Computed values

crystal	symmetry	case	method	result
theta-TaN	P-6m2	-	LAK	density of states within about 0.4 eV of the Fermi level 0.031 states/eV per atom
monoclinic Mn12 Ti1	C2/m	neutral vacancy on the Mn sublattice (VMn) (12-fold site), 26-atom cell	vdW-DF3-opt2	density of states within about 0.4 eV of the Fermi level 1.320 states/eV per atom
MgZrRhCu	F-43m	Hf substituting for Zr, 1 in 8	HLE17	density of states within about 0.4 eV of the Fermi level 0.806 states/eV per atom
tetragonal Ag1 La4 Mg3	P4/mmm	neutral vacancy on the Ag sublattice (VAg), 32-atom cell	PBEsol	density of states within about 0.4 eV of the Fermi level 1.079 states/eV per atom
Ir	I4/mmm	Nb substituting for Ir, 1 in 36	LDA (VWN)	density of states within about 0.4 eV of the Fermi level 0.931 states/eV per atom
orthorhombic Al6 Pt1 Rh5	Cmmm	neutral vacancy on the Al sublattice (VAl) (next to 6 Al, 1 Pt and 7 Rh), 36-atom cell	SG4	density of states within about 0.4 eV of the Fermi level 0.283 states/eV per atom
rhombohedral La1 Se8 Zr4	R-3m	S substitutional on Se (SSe) (3-fold site), 1 in 16	r2SCAN	density of states within about 0.4 eV of the Fermi level 0.417 states/eV per atom
hexagonal Ge1 Ir2 Mg4 Si1	P-6m2	As substitutional on Ge (AsGe), 1 in 4	HSE06	density of states within about 0.4 eV of the Fermi level 0.166 states/eV per atom
trigonal Ba3 Fe2 In1 O9	P-3m1	-	r2SCAN	density of states within about 0.4 eV of the Fermi level 0.153 states/eV per atom; largest spin moment on one atom 3.027 μB
tetragonal Fe8 Pt1	I4/mmm	-	HSE06	density of states within about 0.4 eV of the Fermi level 0.368 states/eV per atom; spin polarisation near the Fermi level -44.48 %; largest spin moment on one atom 3.073 μB
hexagonal As3 Mo3 Rb2	P-6m2	-	PBEsol	density of states within about 0.4 eV of the Fermi level 0.540 states/eV per atom
MnFe2Pt2Ni5	C2/m	-	r2SCAN	density of states within about 0.4 eV of the Fermi level 0.558 states/eV per atom; spin polarisation near the Fermi level -47.14 %; largest spin moment on one atom 3.717 μB
TiCu6GeSe8	I-4m2	I substituting for Se (next to 3 Cu and 1 Ti), 1 in 16	HSEsol	density of states within about 0.4 eV of the Fermi level 0.383 states/eV per atom
Cu3Au-type PtNi3	-	Bi substitutional on Ni (BiNi), 1 in 24	r2SCAN	density of states within about 0.4 eV of the Fermi level 1.108 states/eV per atom; spin polarisation near the Fermi level -71.71 %; largest spin moment on one atom 0.947 μB
hexagonal Al3 Hf3 Rh2	P-62m	Ge substitutional on Al (GeAl), 1 in 9	r2SCAN	density of states within about 0.4 eV of the Fermi level 0.419 states/eV per atom
monoclinic Mo2 Ta2 W3	C2/m	Ti substitutional on Ta (TiTa), 1 in 8	vdW-DF3-opt1	density of states within about 0.4 eV of the Fermi level 0.613 states/eV per atom